CuAu-ordered In0.5Ga0.5P, under uniaxial strain of -0.75% in the [110] direction
functional: PET-OMat-S (machine-learned potential)
min. optical phonon freq. at Γ (imag. as negative): 76.44 cm⁻¹